First-principles data

compound, symmetry, case, method, result
In5AlP5Sb, Pmm2, -, r²SCAN, longest distance from Al to its first shell of neighbours 2.428 Å
IrCoRhAl4, Amm2, +1% equibiaxial strain in (001), r²SCAN, longest distance from Al to its first shell of neighbours 3.102 Å; strain normal to the (001) plane -0.590 %